Simulation summary

rhombohedral H6S2IBr in R3m by rVV10 → volume 16.8 A^3/atom
Ba2MgS2I2 in I4/mmm by LAK → volume 33.0 A^3/atom